Computed values

Calculations on MoSb (space group P4/nmm) with r2SCAN+rVV10 yield a worst-axis ρ0λ of 110 ×10⁻¹⁶ Ω m². With r²SCAN, we obtain for Cu2Au4GaSb (space group R-3m) a width of the photon-energy range with hyperbolic dispersion of 0.00 eV and a mean imaginary dielectric constant ε₂ due to interband transitions at wavelengths of 800 to 2500 nm of 58. Calculations on Y2AuZn16 (space group R3m) with r²SCAN yield a smallest zinc–zinc separation d_min of 2.52 Å, a closest Au–Zn contact distance of 2.67 Å, a closest Y–Zn contact distance of 3.05 Å and a closest Y–Au contact distance of 3.07 Å. With r2SCAN+rVV10, we obtain for rock salt BaO a hydrostatic pressure coefficient of the energy gap of -44.2 meV/GPa, a calculated slope of Eg versus the natural logarithm of volume of 3.50 eV, a calculated V(∂Eg^dir/∂V) of 3.50 eV and a bulk modulus of 79.2 GPa. As measured, BaO (Fm-3m) has a bulk modulus of 74.06 GPa (298 K, isothermal). With r2SCAN+rVV10, we obtain for C24H38Cu4I6N4O4 (space group P-1) a Pugh's ductility index (B/G) of 2.17, a longitudinal acoustic velocity of 2.82 km s⁻¹, a shear sound velocity of 1.51 km s⁻¹, an average sound velocity of 1.68 km s⁻¹, a ΘD of 224 K and a minimum lattice thermal conductivity of 0.65 W/m-K. Calculations on CaLaIr2Al (space group Imm2) with r²SCAN yield a reflectivity for light of wavelength 450 nm of 44 %, a reflectivity for light of wavelength 550 nm of 45 %, a reflectivity for light of wavelength 633 nm of 49 % and a reflectivity for light of wavelength 650 nm of 50 %. With r²SCAN, we obtain for ScPt6Zn5 (space group Cmmm) a reflectivity for light of wavelength 450 nm of 52 %, a reflectivity for light of wavelength 550 nm of 51 %, a reflectivity for light of wavelength 633 nm of 52 % and a reflectivity for light of wavelength 650 nm of 54 %. Calculations on SrYAu2 (space group P4/mmm) with r²SCAN yield a density of states at the Fermi level of 0.75 per eV per atom. With r²SCAN, we obtain for Sc3SnB (space group Pm-3m) a Drude plasma energy ħΩ_p of 1.48 eV, a √⟨v_F²⟩ of 2.59 ×10⁵ m/s and a resistivity–mean free path product (ρλ) of 62.7 ×10⁻¹⁶ Ω m². Calculations on TlI3 (space group Pnma) with r2SCAN+rVV10 yield an effective mass of holes in the c direction of 0.73 mₑ, an a-axis hole mass mh,a of 1.3 mₑ and an effective mass of holes in the b direction of 2.6 mₑ. With r²SCAN, we obtain for TaCoRh2 (space group P4/mmm) an abs. cross section per particle volume (small sphere in water, 400–700 nm) of 6.6 μm²/μm³ and an abs. cross section per particle volume (small sphere in water, 700–1350 nm) of 2.8 μm²/μm³. Calculations on ScHBr2 (space group P63/mmc) with r2SCAN+rVV10 shifted to the HSE06 gap yield a no(589 nm) of 2.41 and a refractive index nc at 589 nm of 2.25.